Within PBEsol ΔSCF on r²SCAN+rVV10 geometries, an O atom (in a molecule with no bond to the surface; bonded to C; one of 3 alike) of intact adsorbed tricarbonyl(1,3-cyclohexadiene)ruthenium on hydroxylated alpha-phase Al$_2$O$_3$ (0001) with 15.3 × 10¹⁴ bridging OH groups per cm² (surface coverage 0.73 nm⁻²) (remark: its lab check passed, but had no case like this) is found to have an O 1s binding energy (referenced to the vacuum level of the adsorbate-free surface, calibrated to one measured line) of 538.27 eV and an O 1s core-level shift with respect to the substrate line of 3.93 eV.

Within r²SCAN ΔSCF on r²SCAN+rVV10 geometries, an F atom (bonded to Si of the surface) of adsorbed atomic F on amorphous SiO$_2$ surface with Si-CH$_3$ species at an areal density of 4.1 nm⁻² (surface coverage 0.69 nm⁻²) (remark: its lab check passed, but had no case like this; one small patch, and a learned potential made the glass; at best metastable, as a reacted form is lower) is found to have a F 1s binding energy (referenced to the vacuum level of the adsorbate-free surface, calibrated to one measured line) of 690.73 eV.

Within DFT (r2SCAN), an O atom (bonded to 1 In and 2 Ga; 3.05 Å from the defect) at interstitial H (charge -1; as H on metal; nearest metals Ga at 1.5 Å, Ga at 3.0 Å, Ga at 3.0 Å, Ga at 3.2 Å and Ga at 3.3 Å) in amorphous InGaO_x (In/Ga = 1/5) (remark: not checked against measurements; a learned potential made the glass; usually not the lowest form at this charge; without the cell's charged background, about 0.2 eV higher per unit of positive charge; with the core hole its sign may differ) is found to have an initial-state contribution to the O 1s binding energy shift from the average over O atoms in the defect-free film of 0.20 eV and an initial-state contribution to the O 1s binding energy shift, referenced to the same atom with no defect present of -0.05 eV.

monoclinic (P21/c) Hf0.5Zr0.5O2 with Al on 6.25% of the cation sites and compensating vacancies on 1.56% of the O sites (clamped to the polar phase's (001) plane at +1% biaxial strain, in its own lowest orientation, one quasi-random Hf15Zr15Al2O63 cell) was studied in DFT (r2SCAN) (remark: not checked against measurements), where its energy referenced to the polar Pca21 film equals -50.5 meV per formula unit.

Within r²SCAN with HSE06 band edges, the Cd$_\text{Si}$ defect in zinc-blende GeSi (space group F-43m) (remark: a charge may not be stable; unreliable, as a larger cell changes the relaxation energy greatly) is found to have a reorganisation energy λ for hole capture by a centre of charge -2 of 0.13 eV and a mean phonon energy of the q → q + 1 hole-capture transition with q = -2 of 34 meV.

An O atom (bonded to 2 In, 1 Ga and 1 Zn; 3.35 Å from the defect) at interstitial H (charge +1; as a hydroxyl; nearest metals Zn at 2.5 Å, In at 2.7 Å, Zn at 2.7 Å, In at 2.8 Å and Ga at 3.1 Å) in amorphous multicomponent oxide with In, Ga and Zn cations in a mole ratio of 2:3:1 was studied in LAK on r²SCAN geometries (remark: such values missed their lab check; a learned potential made the glass; includes a lasting rearrangement of the glass), where its oxygen-17 quadrupolar coupling C_Q equals 1.53 MHz.

An O atom (neighbours In at 2.11 Å (which has 5 O), In at 2.15 Å (5 O), In at 2.19 Å (6 O)) in In$_2$O$_3$ with an amorphous structure (defect-free quenched configuration #7, spectral broadening 1 eV, measured ZnO peak used as the energy calibration standard) was studied in r²SCAN with a full core hole (remark: not checked against measurements; a learned potential made the glass), where its peak absorption cross section at the oxygen K edge (1st peak out of 2) equals 1.04 Mb and its oxygen K-edge photoabsorption cross section at peak 2 of 2 equals 0.75 Mb.

V_O + S near the interface of m-HfO$_2$(001) on amorphous SiO$_2$ (0.7 Å from interface 1 in m-HfO$_2$) was studied in hybrid DFT (HSE06) (remark: one site in one model; the defect moves or rebonds away from this site; its depth differs with its charge), where its net spin moment of the cell at charge +6 equals 0.00 Bohr magnetons, its nearest-neighbour distance of the S atom (S–O), q = +6 equals 1.494 angstrom and its q$_{IAO}$(S), charge state +6 equals 1.78 e.

An O atom (bonded to 2 In and 1 Ga; 2.91 Å from the defect) at interstitial H (charge +1; as a hydroxyl; nearest metals Ga at 2.5 Å, In at 2.6 Å, Ga at 2.6 Å, In at 2.7 Å and In at 2.9 Å) in amorphous InGaO_x (In/Ga = 1/2) was studied in DFT (r2SCAN) (remark: not checked against measurements; a learned potential made the glass; without the cell's charged background, about 0.2 eV higher per unit of positive charge; with the core hole its sign may differ), where its initial-state contribution to the O 1s binding energy shift from the average over O atoms in the defect-free film equals -0.11 eV and its initial-state contribution to the O 1s binding energy shift, referenced to the same atom with no defect present equals 0.01 eV.

Within r²SCAN+rVV10, antipolar orthorhombic (Pbca) HfO$_2$ co-doped with 6.25 cat.% La and 6.25 cat.% Nb (coherent with the (001) plane of the polar phase at -2% biaxial strain, in its own most stable orientation, one SQS supercell (Hf$_{28}$La$_2$Nb$_2$O$_{64}$)) (remark: not checked against measurements) is found to have an energy referenced to the polar Pca21 film of -46.4 meV per formula unit.

Within harmonic transition-state theory on RPBE//rev-vdW-DF2, the surface dissociation step SiCl$_3$N(CH$_3$)$_2$* + * → SiCl$_2$N(CH$_3$)$_2$* + Cl* on Si/Ti-terminated Ti$_5$Si$_3$(0001) (remark: the program warned about an electronic state; the saddle is mainly another motion than the bond's breaking; the reactant is unbound in this method, so this means little) is found to have a base-10 logarithm of the forward reaction rate constant in s⁻¹ at 200 °C of 13.0, a base-10 logarithm of the forward reaction rate constant in s⁻¹ at 300 °C of 13.1 and a base-10 logarithm of the forward reaction rate constant in s⁻¹ at 400 °C of 13.1.

Within DFT (r2SCAN), an O atom (bonded to 2 In and 2 Zn; 3.16 Å from the defect) at an O vacancy (charge +2; the missing O was bonded to 2 In and 2 Zn; nearest metals In at 2.2 Å, Zn at 2.3 Å, Zn at 2.5 Å, In at 2.7 Å and Zn at 2.9 Å) in amorphous InZnO_x (In/Zn = 1/1) (remark: such values missed their lab check; a learned potential made the glass; includes a lasting rearrangement of the glass) is found to have an oxygen-17 quadrupolar coupling C_Q of -2.25 MHz and an EFG tensor asymmetry of 0.51.

the reaction SiH3N(CH3)2* → N(CH3)2* + SiH3* on Si-terminated CoSi2(111) precovered with 3.4 acac per nm² (1.49 nm² cell, acac: acetylacetonate) was studied in r²SCAN+rVV10//rev-vdW-DF2 (remark: the same calculation in rev-vdW-DF2 missed its lab check on clean surfaces' barriers; the layer has a lower arrangement that the search missed; the surface itself rearranges; counts from the reactant's rearranged layer; the top may be too high, as its layer is in a higher form than the reactant's; it binds differently on the clean surface; the clean surface's cell may differ in width; the clean surface's value is doubtful), where its ΔΔE_TS (covered − clean, each vs. gas phase) equals 1.68 eV.

Within hybrid DFT (HSE06), the Ag$_\text{Al}$ defect in rhombohedral perovskite LaAlO$_3$ (μ$_i$ = μ$_i$(pure element) for every species) (remark: not checked against measurements) is found to have a formation energy for E$_F$ in the middle of the band gap of 10.32 eV, a favored charge state for the Fermi level at the gap center of -1 e, a formation energy (charge +2, Fermi level at VBM) of 8.56 eV, a formation energy (charge +1, Fermi level at VBM) of 9.55 eV, a formation energy (charge 0, Fermi level at VBM) of 10.76 eV and a formation energy (charge -1, Fermi level at VBM) of 13.06 eV.

Within rev-vdW-DF2, IrCl on Ir(111) with 3.9 preadsorbed N atoms per nm² (surface cell area 1.03 nm²) is found to have a Bader net charge Q$_{ads}$ of 0.18 e, a Δφ on adsorption of 0.06 eV and a harmonic ν$_{max}$ of the adsorbate of 387 cm^-1.

an O vacancy near the interface of ZrO$_2$/SiO$_2$ on the (001) surface of Si (second SiO$_2$/ZrO$_2$ interface (3), 0.4 Å into the amorphous SiO$_2$, mixed site with 1 Si and 2 Zr bonds) was studied in hybrid DFT (HSE06) (remark: one site in one model; a metastable level; not converged with the cell's size; this method missed its lab check), where its Fermi energy relative to the Si VBM at which charge states +2 and +1 are equally stable equals 0.74 eV, its thermodynamic transition level (+2/+1), energy below the conduction band minimum of Si equals 0.39 eV, its (+2/+1) charge transition level above the a-ZrO$_2$ VBM equals 4.04 eV, its (+2/+1) charge transition level below the CBM of amorphous ZrO$_2$ equals 1.03 eV, its (+2/+1) charge transition level above the a-SiO$_2$ VBM equals 4.58 eV and its (+2/+1) charge transition level below the CBM of amorphous SiO$_2$ equals 2.89 eV.